Calculated properties

formula, space group, method, median of the optical transition energies [eV]
BaAg2O2, "I41/amd, No. 141", PBEsol, 4.793
MgHfTiO5, "Cmc21, No. 36", PBEsol, 7.390
ordered GeMgSeS0.5Te0.5, "Cm, No. 8", B3LYP, 4.279
Hg2Be3Se3Te2, "Cm, No. 8", mTASK, 5.929